Calculated properties

r2SCAN+rVV10 run on Ag4IBrCl2 (space group I-4) finished: E_form = -0.44 eV per atom
r2SCAN meta-GGA run on MgCoNi2C (space group P4/mmm) finished: E_form = -0.07 eV per atom
r2SCAN meta-GGA run on YMg₂In₃ intermetallic (space group Cmmm, no. 65) finished: E_form = -0.38 eV per atom
r2SCAN meta-GGA run on CoIn2 (space group P4/mmm) finished: E_form = 0.04 eV per atom
r2SCAN meta-GGA run on sodium uranium neptunium sulfide Na₃UNp₂S₆ (space group C2/m, no. 12) finished: E_form = -1.87 eV per atom
r2SCAN meta-GGA run on Ta₃W₂ intermetallic (space group I4/mmm, no. 139) finished: E_form = -0.09 eV per atom
r2SCAN meta-GGA run on barium calcium technetium nitride Ba₃CaTc₂N₆ (space group P3̄m1, no. 164) finished: E_form = -0.88 eV per atom
r2SCAN meta-GGA run on TiNbAu intermetallic (space group P2₁/m, no. 11) finished: E_form = -0.25 eV per atom
r2SCAN+rVV10 run on C₉H₁₄N₃O₁₀S₃Tb (space group P1̄, no. 2) finished: E_form = -0.81 eV per atom
r2SCAN+U+rVV10 run on K2LiCrCl6 (space group P-3m1) finished: E_form = -1.91 eV per atom
r2SCAN meta-GGA run on ZnTeF₆ (space group R3̄, no. 148) finished: E_form = -2.26 eV per atom
r2SCAN meta-GGA run on Ag₉Au₂Zn intermetallic (space group P4/mmm, no. 123) finished: E_form = -0.04 eV per atom